Calculated properties

hybrid DFT (HSE06) run on BaSr2MgSi2O8 (P-3m1) finished: computed least direct gap = 6.90 eV
hybrid DFT (HSE06) run on BaLa2O4 (Fd-3m) finished: computed least direct gap = 4.86 eV, computed band gap with spin-orbit coupling = 4.82 eV, density = 5.56 g/cm³, energy above competing phases = -2 meV/atom
hybrid DFT (HSE06) run on Y3ScO6 (Ia-3) finished: computed least direct gap = 5.37 eV
HSE06+D3 run on ordered CdTe0.2S0.8 (I-4m2) finished: computed least direct gap = 1.49 eV, computed band gap with spin-orbit coupling = 1.27 eV, density = 5.20 g/cm³, energy above competing phases = 21 meV/atom [measured: CdTe0.2S0.8 (alloy): optical gap = 2.0 eV (film, direct allowed transition, Tauc plot); CdTe0.2S0.8 (alloy, wurtzite, P63mc): optical gap = 2.0 eV (film, direct allowed transition, optical transmission)]
hybrid DFT (HSE06) run on Na2Ga2GeS6 (Fdd2) finished: computed least direct gap = 3.90 eV [measured: band gap = 3.29 eV (orthorhombic)]
hybrid DFT (HSE06) run on Ba3P4 (Fdd2) finished: computed least direct gap = 1.11 eV
hybrid DFT (HSE06) run on Ba2Sc2O5 (Pbam) finished: computed least direct gap = 4.34 eV, density = 5.26 g/cm³, energy above competing phases = 17 meV/atom
hybrid DFT (HSE06) run on SrLuCuS3 (Cmcm) finished: computed least direct gap = 2.50 eV, computed band gap with spin-orbit coupling = 2.26 eV